According to DFT (LDA), a two-dimensional crystal of trigonal Al2Mg2Se3Te2 [P-3m1] (1 ML) has a conduction-band effective mass of 0.26 m0.

At the SOGGA level, the neutral V_La defect in tetragonal Al4AgAu3La2 [P-4m2] (pure-element reservoirs, 30-atom supercell) (remark: doubtful: it includes the strain energy of another functional's geometry) shows an energy of formation of 4.4 eV.

According to DFT (r2SCAN), rhombohedral Ni2AgAsO6 [R3] has a maximum spin magnetic moment on a single atom of 1.628 μ_B.

At the DFT (r2SCAN) level, the tetragonal PdIrNb2 (110) surface [P4/mmm] (6.0 Å slab) shows an average DOS within approximately ±0.2 eV of the Fermi level of 0.791 states/eV per atom.